{"compound": "GeSiTi2(010) slab", "space_group": "Cmmm", "system": "8.6 Å slab", "method": "GGA-PBE", "vacuum work function [eV]": 3.69}